First-principles data

When an N vacancy with added F near the Al$_2$SiO$_5$/GaN(0001) interface (N-face GaN(000$\bar{1}$)/Al$_2$SiO$_5$, interface no. 2, 0.8 Å on the GaN side) is calculated with r2SCAN (remark: one site in one model; includes a wider rearrangement of the stack; its depth differs with its charge; not checked against measurements), the binding energy (positive if bound) relative to a free F atom (charge 0 before and after) is 5.36 eV and the binding energy (positive if bound) relative to a free F atom (Fermi level at the CBM of GaN) is 4.92 eV.
When a normal Si-Si bond with an extra F atom near the interface of SiO$_2$ on the (001) face of Si$_{0.75}$Ge$_{0.25}$ strained to Si (Si$_{0.75}$Ge$_{0.25}$ side of interface 1, d = 1.5 Å) is calculated with HSE06 (remark: one site in one model; the passivant doesn't stay bonded at the defect; the defect moves or rebonds away from this site; its depth differs with its charge; not checked against measurements), the binding energy (positive if bound) relative to a free F atom (charge 0 before and after) is 4.32 eV, the binding energy (positive if bound) relative to a free F atom (Fermi level at mid-gap of Si0.75Ge0.25) is 4.32 eV and the binding energy (positive if bound) relative to a free F atom (Fermi level at the CBM of Si0.75Ge0.25) is 4.54 eV.
We ran HSE06 on a near-interface V_O–F defect in the m-HfO$_2$(001)/a-SiO$_2$ stack (0.6 Å into the a-SiO$_2$ from interface 1) (remark: one site in one model; not checked against measurements) and found that its binding energy (positive if bound) relative to a free F atom (charge +1 before and after) is 6.70 eV, its binding energy (positive if bound) relative to a free F atom (charge 0 before and after) is 4.71 eV, its binding energy (positive if bound) relative to a free F atom (Fermi level at the VBM of monoclinic HfO2) is 1.83 eV and its binding energy (positive if bound) relative to a free F atom (Fermi level at mid-gap of monoclinic HfO2) is 4.67 eV.
When an O vacancy with added F near the interface of amorphous HfO2 on amorphous Al2O3 (5.0 Å into the amorphous Al2O3 from interface 1) is calculated with r2SCAN (remark: one site in one model; includes a wider rearrangement of the stack; a lower state of another sort isn't counted; an unsure charge correction; a lower structure may be missing; not checked against measurements), the binding energy (positive if bound) relative to a free F atom (Fermi level at the VBM of amorphous HfO2) is 4.13 eV and the binding energy (positive if bound) relative to a free F atom (Fermi level at mid-gap of amorphous HfO2) is 6.35 eV.
When an O vacancy with extra F near the In-terminated InP(001)/Al$_2$O$_3$ interface (0.1 Å into the amorphous Al2O3 from interface 1, the upper cation-terminated (001) face of InP against Al2O3) is calculated with r2SCAN (remark: one site in one model; includes a wider rearrangement of the stack; not checked against measurements), the binding energy (positive if bound) relative to a free F atom (charge +1 before and after) is 7.11 eV, the binding energy (positive if bound) relative to a free F atom (charge 0 before and after) is 5.67 eV, the binding energy (positive if bound) relative to a free F atom (charge -1 before and after) is 5.64 eV, the binding energy (positive if bound) relative to a free F atom (Fermi level at mid-gap of InP) is 6.62 eV and the binding energy (positive if bound) relative to a free F atom (Fermi level at the CBM of InP) is 6.12 eV.
We ran HSE06+D3(BJ) on the oxygen vacancy with an added fluorine atom near the interface of amorphous Al$_2$O$_3$ deposited on monolayer WSe$_2$ (1.7 Å into the a-Al$_2$O$_3$ from interface 1) (remark: one site in one model; not checked against measurements) and found that its binding energy (positive if bound) relative to a free F atom (charge +1 before and after) is 6.95 eV, its binding energy (positive if bound) relative to a free F atom (charge 0 before and after) is 5.24 eV and its binding energy (positive if bound) relative to a free F atom (Fermi level at mid-gap of monolayer WSe2) is 6.00 eV.
When a regular Ge-Ge bond with added F near the interface of nitrided GeO2 on Ge(001) (1.1 Å into the Ge from interface 2) is calculated with HSE06 (remark: one site in one model; not checked against measurements), the binding energy (positive if bound) relative to a free F atom (charge 0 before and after) is 2.63 eV, the binding energy (positive if bound) relative to a free F atom (Fermi level at the VBM of Ge) is 3.41 eV and the binding energy (positive if bound) relative to a free F atom (Fermi level at mid-gap of Ge) is 3.07 eV.
We ran r2SCAN on an O-vacancy–F complex near the interface of SiO$_2$ on the basal polar faces of 4H-SiC (0.7 Å into the amorphous SiO$_2$ from interface 2, the C face (000$\bar{1}$) of 4H-SiC against SiO$_2$) (remark: one site in one model; not checked against measurements) and found that its binding energy (positive if bound) relative to a free F atom (charge +1 before and after) is 5.38 eV.
When W_Ga with added F near the a-HfO$_2$/a-InGaZnO$_4$ interface (6.1 Å into the a-InGaZnO$_4$ from interface 1) is calculated with r2SCAN (remark: one site in one model; includes a wider rearrangement of the stack; an unsure charge correction; not checked against measurements), the binding energy (positive if bound) relative to a free F atom (Fermi level at the VBM of amorphous InGaZnO4) is 1.82 eV, the binding energy (positive if bound) relative to a free F atom (Fermi level at mid-gap of amorphous InGaZnO4) is 2.57 eV and the binding energy (positive if bound) relative to a free F atom (Fermi level at the CBM of amorphous InGaZnO4) is 3.33 eV.
We ran HSE06 on oxygen vacancy with incorporated fluorine near the interface between amorphous Al$_2$O$_3$ and the amorphous SiO$_2$ beneath it (2.1 Å into the a-Al$_2$O$_3$ from interface 1) (remark: one site in one model; includes a wider rearrangement of the stack; not checked against measurements) and found that its binding energy (positive if bound) relative to a free F atom (Fermi level at the CBM of amorphous Al2O3) is 6.68 eV.
When an interfacial N dangling bond backed by two Al and one Ga, with F added, in Si$_3$N$_4$ on the polar faces of Al$_{0.25}$Ga$_{0.75}$N (N-face Al$_{0.25}$Ga$_{0.75}$N(000$\bar{1}$)/Si$_3$N$_4$, interface no. 2, 1.0 Å on the Al$_{0.25}$Ga$_{0.75}$N side) is calculated with r2SCAN (remark: one site in one model; the site was built around H, so may be tight; a lower structure may be missing; a nearby site is lower; a lower state of another sort isn't counted; not checked against measurements), the binding energy (positive if bound) relative to a free F atom (charge 0 before and after) is 2.77 eV and the binding energy (positive if bound) relative to a free F atom (Fermi level at the VBM of Al0.25Ga0.75N) is 2.77 eV.
We ran HISS on (V_O + F) near the interface of β-Ga$_2$O$_3$($\bar{2}$01) with overlying amorphous Al$_2$O$_3$ (3.1 Å into the a-Al$_2$O$_3$ from interface 1) (remark: one site in one model; not checked against measurements) and found that its binding energy (positive if bound) relative to a free F atom (charge +1 before and after) is 7.54 eV.
We ran r2SCAN on a normal Si-Si bond with an extra F atom near the interface of SiO$_2$ on the (001) face of Si$_{0.5}$Ge$_{0.5}$ strained to Si (Si$_{0.5}$Ge$_{0.5}$ side of interface 1, d = 1.6 Å) (remark: one site in one model; not checked against measurements) and found that its binding energy (positive if bound) relative to a free F atom (charge +1 before and after) is 5.57 eV and its binding energy (positive if bound) relative to a free F atom (Fermi level at the VBM of Si0.5Ge0.5) is 4.01 eV.
When N_O with added F near the a-SiO$_2$/a-InGaZnO$_4$ interface (6.5 Å into the a-InGaZnO$_4$ from interface 1) is calculated with HSE06 (remark: one site in one model; includes a wider rearrangement of the stack; its depth differs with its charge; not checked against measurements), the binding energy (positive if bound) relative to a free F atom (charge +1 before and after) is 3.93 eV and the binding energy (positive if bound) relative to a free F atom (charge 0 before and after) is 3.26 eV.
When a V_O–F complex near the Si(001)/HfO$_2$ interface (in amorphous HfO$_2$, 1.1 Å from interface 1, where the upper (001) face of Si meets HfO$_2$) is calculated with HSE06 (remark: one site in one model; not checked against measurements), the binding energy (positive if bound) relative to a free F atom (Fermi level at the VBM of Si) is 6.03 eV and the binding energy (positive if bound) relative to a free F atom (Fermi level at mid-gap of Si) is 5.47 eV.